Computed values

- FeHfGe (P-62m), (11-20) slab: r2SCAN surface energy 2.18 J/m^2